Computed values

We ran r²SCAN on TiPdPb in Fmm2, no. 42 and found that its magnetization M is 0.0 μB/atom.
When BaCaAg4(10-12) in P6/mmm, no. 191 is calculated with r²SCAN, the work function φ is 3.0 eV.
When NbNOF6(102) in P4_2cm, no. 101 is calculated with r2SCAN+rVV10, the γ_surf is 0.2 J/m^2.
When YAlSi in Cmcm is calculated with vdW-DF-cx, the magnetization M is 0.0 μB/atom.
When alpha-molybdenum(IV) telluride (temperature: 600, bands: hse06, carriers: holes, doping: 19) is calculated with perturbation theory (r2SCAN), the ε_inf specified in the AMSET settings is 15.4.
When BiWSbO6 in Pca2_1, no. 29 is calculated with Meep, on r2SCAN+rVV10 with the gap of HSE06, the wire grid polarizer contrast ratio at 193 nm is 30.6 dB and the wire-grid polarizer transmittance at 193 nm is 26 %.
We ran r²SCAN on YSc2O4 in Cmcm, no. 63 and found that its elastic shear modulus is 102 GPa and its Young's modulus E is 257 GPa.
When MnPtBe in I4mm, no. 107 is calculated with r²SCAN, the bulk modulus K is 144 GPa.
We ran r²SCAN on Sc6SiS5 in C2/m, no. 12 and found that its bulk modulus K is 98 GPa.
We ran r2SCAN+rVV10 on the (110) surface of zinc-blende InP in F-43m and found that its γ_surf is 0.8 J/m^2. As measured, it has a surface energy of 0.86 J/m² (single crystal, (110) face, indentation bend fracture).
When KIO3 (potassium iodate) in R3c, no. 161 is calculated with DD-RSH-CAM with spin-orbit coupling, the theoretical bandgap is 5.4 eV. In the lab, KIO3 (P1) shows an optical gap of 4.02 eV (single crystal, 298 K, optical absorption edge).
When Pd2I3Br in C2221 is calculated with r²SCAN, the calculated density is 5.69 g/cc, the decomposition energy ΔE_d (compound minus competing phases) is 2 meV/atom and the cohesive energy (E_coh) is 2.55 eV per atom.